Simulation summary

Task: estimate the PET-OMat-S (machine-learned potential) result for PbSi3C4 (P3m1).
Answer: wavenumber of the lowest-lying optical phonon at the Brillouin zone centre (negative if imaginary) 84.30 1/cm

Q: What does TPSS give for CuPt-ordered In0.5Al0.5P (R3m) (-1.5% biaxial strain in the (0001) plane)?
A: The strain-induced change in total energy is 5.408 meV per atom and the average in-plane stress (σxx + σyy)/2 (tensile > 0) is -2.393 GPa.